GGA-PBEsol run on CaMgTl2 (space group Fm-3m), wavelength: 555, thickness: 10 finished: CIE 1976 colour parameter b* = 26, chroma √(a*² + b*²) = 26, solar absorption efficiency of a flat surface = 20 %, daylight transmittance at a film thickness of 10 nm = 50 %, width of the energy window where the principal components of Re ε differ in sign = 0.00 eV, difference in reflectivity between polarization directions at a wavelength of 555 nm = 0 points
GGA-PBEsol run on Heusler LiPd2Ga, wavelength: 633, thickness: 10 finished: CIE 1976 colour parameter b* = 6, chroma √(a*² + b*²) = 8, solar absorption efficiency of a flat surface = 31 %, daylight transmittance at a film thickness of 10 nm = 40 %, width of the energy window where the principal components of Re ε differ in sign = 0.00 eV, difference in reflectivity between polarization directions at a wavelength of 633 nm = 0 points
r²SCAN run on tetragonal Li19Nb3Rh2Te5 (space group P4mm, #99), wavelength: 633, thickness: 10 finished: CIE 1976 colour parameter b* = -2, chroma √(a*² + b*²) = 3, solar absorption efficiency of a flat surface = 56 %, daylight transmittance at a film thickness of 10 nm = 66 %, width of the energy window where the principal components of Re ε differ in sign = 0.00 eV, difference in reflectivity between polarization directions at a wavelength of 633 nm = 11 points
GGA-PBEsol run on rhombohedral PtInAl (space group R-3m, #166), wavelength: 633, thickness: 10 finished: CIE 1976 colour parameter b* = 30, chroma √(a*² + b*²) = 32, solar absorption efficiency of a flat surface = 25 %, daylight transmittance at a film thickness of 10 nm = 56 %, width of the energy window where the principal components of Re ε differ in sign = 0.00 eV, difference in reflectivity between polarization directions at a wavelength of 633 nm = 2 points
GGA-PBEsol run on cubic CuZnGe (space group F-43m, #216), wavelength: 633, thickness: 10 finished: CIE 1976 colour parameter b* = -17, chroma √(a*² + b*²) = 18, solar absorption efficiency of a flat surface = 28 %, daylight transmittance at a film thickness of 10 nm = 17 %, width of the energy window where the principal components of Re ε differ in sign = 0.00 eV, difference in reflectivity between polarization directions at a wavelength of 633 nm = 0 points
GGA-PBEsol run on tetragonal ScCo2Ge2 (space group I4/mmm, #139), wavelength: 633, thickness: 10 finished: CIE 1976 colour parameter b* = -7, chroma √(a*² + b*²) = 8, solar absorption efficiency of a flat surface = 45 %, daylight transmittance at a film thickness of 10 nm = 34 %, width of the energy window where the principal components of Re ε differ in sign = 0.00 eV, difference in reflectivity between polarization directions at a wavelength of 633 nm = 14 points
GGA-PBEsol run on trigonal GaSi2N2 (space group P-3m1, #164), wavelength: 633, thickness: 10 finished: CIE 1976 colour parameter b* = 35, chroma √(a*² + b*²) = 36, solar absorption efficiency of a flat surface = 40 %, daylight transmittance at a film thickness of 10 nm = 74 %, width of the energy window where the principal components of Re ε differ in sign = 2.10 eV, difference in reflectivity between polarization directions at a wavelength of 633 nm = 58 points
r²SCAN run on orthorhombic NaBaNiGa (space group Cmcm, #63), wavelength: 633, thickness: 10 finished: CIE 1976 colour parameter b* = 6, chroma √(a*² + b*²) = 6, solar absorption efficiency of a flat surface = 42 %, daylight transmittance at a film thickness of 10 nm = 49 %, width of the energy window where the principal components of Re ε differ in sign = 0.00 eV, difference in reflectivity between polarization directions at a wavelength of 633 nm = 10 points